Computed values

KZnInH6 (space group P-6m2)
functional: MACE-MPA-0 (machine-learned potential)
remark: without LO-TO splitting
maximum zone-center phonon frequency (no LO-TO splitting): 1805 cm⁻¹